Within PET-OMat-S (machine-learned potential), Pd2B (Pnnm) (-0.8% uniaxial strain along [010]) is found to have an energy relative to the unstrained structure of 0.223 meV per atom and a uniaxial stress (tension positive) of -0.702 GPa.

Within PET-OMAD-S (machine-learned potential), orthorhombic K4Au2PBi (Amm2, #38) (under uniaxial strain of +1% in the [100] direction) is found to have an energy relative to the unstrained structure of 0.178 meV per atom and a uniaxial stress (tension positive) of 0.142 GPa.

wurtzite GaP (P6_3mc, #186) ([1-100], [11-20] shear strain component = +2.25%) was studied in GFN1-xTB (tight binding), where its energy relative to the unstrained structure equals 1.393 meV per atom and its shear stress equals 0.891 GPa.

Within CHGNet 0.3.0 (machine-learned potential), K2NiF4-type Ca2GeO4 (I4/mmm) (+0.75% biaxial strain in the (100) plane) is found to have an energy relative to the unstrained structure of 1.091 meV per atom and a direction-averaged in-plane stress σip (positive for tension) of 1.842 GPa.

Co4N (Pm-3m) (+2% uniaxial strain along [001]) was studied in DFT-LDA, where its energy relative to the unstrained structure equals 4.624 meV per atom and its uniaxial stress (tension positive) equals 7.942 GPa.

RbYIn2Br6 (R3) (+0.8% biaxial strain in the (10-10) plane) was studied in DFT (r2SCAN), where its energy relative to the unstrained structure equals 0.021 meV per atom and its direction-averaged in-plane stress σip (positive for tension) equals 0.027 GPa.

2H-ScCuO2 (P63/mmc) (+3.6% shear strain between [1-100] and [11-20]) was studied in DFT (r2SCAN), where its energy relative to the unstrained structure equals 3.931 meV per atom and its shear stress equals 2.715 GPa.

HfVO4 (I41md) (+0.5% uniaxial strain along [100]) was studied in MACE-MPA-0 (machine-learned potential), where its energy relative to the unstrained structure equals 0.296 meV per atom and its uniaxial stress (tension positive) equals 1.627 GPa.